{"compound": "Y2ScInN4", "space_group": "R-3m", "system": "(11-20) surface, 5.0 Å film", "method": "PBE", "electron affinity [eV]": 2.9}
{"compound": "LaMnAs", "space_group": "P4/nmm", "system": "(100) surface, 6.0 Å film", "method": "SevenNet-0 (machine-learned potential)", "surface energy [J/m²]": 0.9}
{"compound": "HfZrTi2Mo2N6", "space_group": "Pm", "method": "MACE-MPA-0 (machine-learned potential)", "transverse speed of sound in a polycrystal [km/s]": 3.456, "elastic Debye temperature [K]": 522.7}
{"compound": "Th", "space_group": "Fm-3m", "system": "(110) surface, 10.5 Å film", "method": "r2SCAN+SOC", "density of states within about 0.2 eV of the Fermi level [states/eV per atom]": 1.688}
{"compound": "Li3AgBe4P4", "space_group": "I4mm", "system": "neutral P vacancy (site 1 of 3), 24-atom cell, from the pure elements", "method": "RPBE", "remark": "doubtful: it includes the strain energy of another functional's geometry", "formation energy [eV]": 2.0}
{"compound": "ordered AlAs0.75Sb0.25", "space_group": "Amm2", "method": "PBE", "remark": "doubtful", "static dielectric constant": 12}
{"compound": "TiSnSi2O8", "space_group": "P3m1", "method": "r²SCAN", "remark": "doubtful", "hole mass (harmonic mean over directions) [m_e]": 1.712}
{"compound": "TaC", "system": "(110) film, about 8 Å thick, with Hf for the outermost Ta", "method": "PBE", "work function [eV]": 3.2}